DFT results

- Sb2Te2O7 (C2/m): r2SCAN energy of formation -1.14 eV/atom